Compound  Space group  Case  Method  Remark  Result
elementary step CCHCHCHCHC* + * → CCHCHCHCC* + H* on Ir(111)  -  -  r2SCAN+rVV10//rev-vdW-DF2  the same calculation in rev-vdW-DF2 missed its lab check  activation barrier from the adsorbed reactant 1.74 eV
a-SiO2 slab with 4.1 surface OH per nm²  -  reaction O-[C3H9Si]* + MoF6 → O-MoF5* + [C3H9Si]F at a full inhibitor layer of (dimethylamino)trimethylsilane (bound by SiMe3(NMe2) + H* → SiC3H9* + C2H7N; 2.8 per nm²), less one molecule per cell,, A = 1.45 nm² per cell  optB88-vdW//r2SCAN+rVV10  not checked against measurements; one patch of a glass that a learned potential made; the separated products may be too high; the slab has a lower form  reaction energy (from the separated reactants to the separated products) 0.02 eV
pristine Cu2O(111)  -  ordered monolayer of the thiol C11H22S (R-SH → RS* + H*, R = undec-10-enyl, H* on a surface anion)  rev-vdW-DF2  not checked against measurements; a non-stoichiometric surface may be more stable; a small difference, which magnifies errors; at one density or more, the molecules pull a cation off the surface, and may etch it; at one density or more, includes a rearrangement of the surface  reaction energy per added molecule (on going from 3.23 to 4.84 per nm², negative if favourable) -2.3 eV
monoclinic hafnium oxide  P2_1/c  N_O–F_O, charge -1, spin 1/2, on the O site with 4 Hf at a mean 2.20 Å and the O site with 3 Hf at a mean 2.08 Å, about C1 symmetry, nucleus: Hf with 7 O at 2.04 to 2.24 Å, 3.53 Å from the atom with the most spin  DD-PBE0 on HSE06 geometries  -  net spin on the atom (in its Voronoi cell) 0.011 electrons
BPSG with an atomic ratio B:P:Si = 3:2:14 (modeled as Si28B6P4O75)  -  reaction B-O + H2 → B-H + H-O of one molecule with one B-O bond, at one 1.35 Å bond picked for a low transition state, with the attacked B bonded to 3 O, and the leaving O to 1 B and 1 Si at an angle of 134° to the bond, in the product  r2SCAN+rVV10  the glass is a bond-switching model; the attacked bond doesn't fully break  distance from the attacked B to the leaving O 1.56 Å; distance from the attacked B to the molecule's attacking H 1.22 Å; distance from the molecule's attacking H to the transferred H 2.20 Å; distance from the leaving O to the transferred H 1.09 Å
the reaction Ti(NH2)I3* → Ti(HI)(NH)I2* on N/Ti-terminated TiN(100)  -  -  RPBE//rev-vdW-DF2  -  activation barrier from the adsorbed reactant 2.44 eV
amorphous Si3N4 with 4.3 NH2 and 4.3 NH per nm²  -  C atom (in C9H10O2Ru; bonded to O and Ru) of reacted RuCpEt(CO)2 (inserted into a surface Si-N bond), coverage 0.86 per nm²  PBEsol ΔSCF on r2SCAN+rVV10 geometries  its lab check passed, but had no case like this; one small patch, and a learned potential made the glass; the surface is metastable, as it has a lower form; other products may be lower  core-level C 1s binding energy (from the vacuum level of the adsorbate-free surface, calibrated to one measured line) 290.05 eV
a-InGaZnO4 (low density, 5.24 g/cc)  -  In atom (bonded to 5 O; 3.05 Å from the defect) at an O vacancy (charge +2; the missing O was bonded to 1 In, 1 Ga and 1 Zn; nearest metals In at 2.3 Å, Zn at 2.4 Å, Ga at 2.8 Å, In at 3.1 Å and Ga at 3.4 Å)  LAK on r2SCAN geometries  such values missed their lab check, which had only other elements; a learned potential made the glass  quadrupole coupling C_Q of ¹¹⁵In 180 MHz
Si(110), with one H on each top Si atom  -  etch step (*Si)(*SiH)2SiF + H2O(g) → (*Si)(*SiH)SiF(OH) + *SiH2 (H2O breaking the Si-Si chain bond), 1.25 nm² cell  r2SCAN+rVV10  -  length of the new Si-O bond in the product 1.66 Å; length of the new Si-H bond in the product 1.51 Å
unimolecular decomposition of CHClBr(g) to CHBr(g) and Cl(g)  -  -  B2GP-PLYP-D3(BJ)//ωB97X-D3(BJ)  not checked against measurements; a ground state's spin is unsure  bond dissociation energy at 0 K 3.68 eV
gas-phase reaction SnMe3(SiH3) → SnMe3 + SiH3  -  -  a collision-limit estimate on ωB97M-V//PBE0-D3(BJ)  not checked against measurements  log10 of an upper bound on the high-pressure rate constant in s⁻¹ (200 °C) -12.7; log10 of an upper bound on the high-pressure rate constant in s⁻¹ (300 °C) -7.3; log10 of an upper bound on the high-pressure rate constant in s⁻¹ (400 °C) -3.5
monolayer MoS2 with an adsorbed Ir_2 cluster  -  non-reacted adsorption configuration  r2SCAN+rVV10  this method missed its lab check; rests on an intact structure that is metastable against reacting with the surface  energy of the heaped or upright form less the flat-lying form 0.68 eV